Simulation summary

Li₄AgInSn₂ intermetallic (R3̄m, no. 166) by PBE => density of states within about 0.4 eV of the Fermi level 0.269 states/eV per atom